DFT results

We ran r²SCAN+rVV10 on pyridine adsorbed on α-quartz SiO2(0001) with 9.7 F per nm² (associative (non-dissociative) adsorption at 0.70 nm⁻²) and found that its deformation energy of the surface is 1.27 eV, its deformation energy of the adsorbate is 0.03 eV, its interaction energy of the deformed adsorbate and surface is -2.08 eV and its nonlocal dispersion term of the adsorption energy is -0.30 eV.